Calculated properties

With HSE, we obtain for pyrite-type NiP2 a density ρ of 5.07 g/cm³ and an E_compound − E_competing phases of 58 meV atom⁻¹. Experiment gives it a density of 4.7 g/cm³ (pyrite).
Calculations on BiReO4 (Cmcm, #63) with r²SCAN yield a density ρ of 9.57 g/cm³, an E_compound − E_competing phases of 3 meV atom⁻¹, a crystal binding energy relative to isolated atoms of 5.11 eV atom⁻¹ and a N(EF) of 0.17 per eV per atom.
With r²SCAN+rVV10, we obtain for BiAsO4 (P2_1/c, #14) a density ρ of 7.26 g/cm³, an E_compound − E_competing phases of 9 meV atom⁻¹ and a crystal binding energy relative to isolated atoms of 4.33 eV atom⁻¹. As measured, it has a density of 7.14 g/cm³ (monoclinic, 298 K).
Calculations on chalcopyrite BeGeP2 with r²SCAN yield a density ρ of 3.40 g/cm³, an E_compound − E_competing phases of -40 meV atom⁻¹ and a crystal binding energy relative to isolated atoms of 3.95 eV atom⁻¹.
With r²SCAN, we obtain for Li4Al4Ti2Nb4WO25 (P1, #1) a density ρ of 4.32 g/cm³, an E_compound − E_competing phases of 125 meV atom⁻¹ and a crystal binding energy relative to isolated atoms of 6.21 eV atom⁻¹.
Calculations on ScSbO3 (Pna2_1, #33) with r²SCAN yield a density ρ of 5.39 g/cm³ and a crystal binding energy relative to isolated atoms of 5.54 eV atom⁻¹.
With r²SCAN, we obtain for KVMoO6 (Cc, #9) a density ρ of 3.51 g/cm³, an E_compound − E_competing phases of 24 meV atom⁻¹ and a crystal binding energy relative to isolated atoms of 5.44 eV atom⁻¹.
With r²SCAN+rVV10, we obtain for MgHgCd2S4 (I-42m, #121) a density ρ of 4.90 g/cm³, an E_compound − E_competing phases of 29 meV atom⁻¹ and a crystal binding energy relative to isolated atoms of 3.04 eV atom⁻¹.
With r²SCAN, we obtain for BiAuO2 (P2_12_12_1, #19) a density ρ of 10.49 g/cm³, an E_compound − E_competing phases of 62 meV atom⁻¹ and a crystal binding energy relative to isolated atoms of 3.62 eV atom⁻¹.
With r²SCAN, we obtain for Na5Nd4Ge4O16F (I-4, #82) a density ρ of 5.06 g/cm³ and an E_compound − E_competing phases of 4 meV atom⁻¹.
With r²SCAN, we obtain for Cr3Al2Ge4 (C2, #5) a density ρ of 6.59 g/cm³, an E_compound − E_competing phases of 137 meV atom⁻¹, a crystal binding energy relative to isolated atoms of 3.65 eV atom⁻¹ and a N(EF) of 0.18 per eV per atom.
With r²SCAN, we obtain for YIn2O2 (R-3m, #166) a density ρ of 5.77 g/cm³, an E_compound − E_competing phases of 109 meV atom⁻¹, a crystal binding energy relative to isolated atoms of 5.06 eV atom⁻¹ and a N(EF) of 0.16 per eV per atom.